- Cd$_{3}$Ca$_{5}$Sr (P6$_{3}$/mcm): r²SCAN enthalpy of formation -0.21 eV atom⁻¹
- (Ta$_{x}$V$_{1-x}$)$_{2}$O$_{5}$ (x = 0.875) (C2/c), chemically disordered alloy: r²SCAN enthalpy of formation -3.00 eV atom⁻¹
- Pd2AuF6 (C2/m): r²SCAN+rVV10 enthalpy of formation -1.19 eV atom⁻¹
- NpCuRbS$_{3}$ (Cmcm): r²SCAN enthalpy of formation -1.55 eV atom⁻¹
- RhSbS (P2$_{1}$3): r²SCAN enthalpy of formation -0.68 eV atom⁻¹
- BiNd$_{2}$O$_{2}$ (I4/mmm): r²SCAN enthalpy of formation -2.82 eV atom⁻¹
- WN (Cm): r²SCAN enthalpy of formation -0.45 eV atom⁻¹ [observed: WN (δ, WC-type, P-6m2): formation enthalpy = -24.5 kJ/mol (298 K)]
- Ge2TeS (P21/m): r²SCAN enthalpy of formation -0.08 eV atom⁻¹
- (Sb$_{x}$Rh$_{1-x}$)$_{2}$Te$_{3}$ (x = 0.625) (R$\bar{3}$m), chemically disordered alloy: r²SCAN+rVV10 enthalpy of formation -0.20 eV atom⁻¹
- Sc6AsS5 (C2/m): r²SCAN enthalpy of formation -2.03 eV atom⁻¹